- ScHf4N4 [I4/m]: Eliashberg theory (on r2SCAN's linear response, with PBEsol's spin-orbit correction) superconducting coherence length in the clean limit 57 nm, λ⟨ω²⟩ (r2SCAN, with any SOC correction) 1137 meV², logarithmic moment ω_log of the Eliashberg spectral function at the r2SCAN level, after any spin-orbit correction 29.1 meV
- Hf₃CSb [Cmcm]: r²SCAN superconducting coherence length in the clean limit 2232 nm, defect-free London length λ_L with the r2SCAN functional 68 nm, r2SCAN product λ⟨ω²⟩ of EPC constant and mean square phonon frequency 280 meV², ω_log (r2SCAN) 16.2 meV
- Ta₂ZrC₃ [Immm]: Eliashberg theory (on r2SCAN's linear response, with PBEsol's spin-orbit correction) superconducting coherence length in the clean limit 99 nm, λ⟨ω²⟩ (r2SCAN, with any SOC correction) 1224 meV², logarithmic moment ω_log of the Eliashberg spectral function at the r2SCAN level, after any spin-orbit correction 24.4 meV
- Ti₂HfN₃ [P-3m1], spin-orbit: if heavy: Eliashberg theory (on r2SCAN's linear response, with PBEsol's spin-orbit correction) superconducting coherence length in the clean limit 43 nm, r2SCAN pairing gap variation over the Fermi surface, with spin-orbit correction if any 38 %, λ⟨ω²⟩ (r2SCAN, with any SOC correction) 1140 meV²
- Bi₂OsSc₆ [P-62m]: Eliashberg theory (on r2SCAN's linear response, with PBEsol's spin-orbit correction) superconducting coherence length in the clean limit 29 nm, λ⟨ω²⟩ (r2SCAN, with any SOC correction) 167 meV², logarithmic moment ω_log of the Eliashberg spectral function at the r2SCAN level, after any spin-orbit correction 9.0 meV
- Ta8Os [R-3], spin-orbit: if heavy: Eliashberg theory (on r2SCAN's linear response, with PBEsol's spin-orbit correction) superconducting coherence length in the clean limit 156.9 nm, r2SCAN pairing gap variation over the Fermi surface, with spin-orbit correction if any 29 %, λ⟨ω²⟩ (r2SCAN, with any SOC correction) 151 meV²
- Sc₃SbTe₂ [P-3m1]: Eliashberg theory (on r2SCAN's linear response, with PBEsol's spin-orbit correction) superconducting coherence length in the clean limit 484 nm, λ⟨ω²⟩ (r2SCAN, with any SOC correction) 119 meV², logarithmic moment ω_log of the Eliashberg spectral function at the r2SCAN level, after any spin-orbit correction 12.4 meV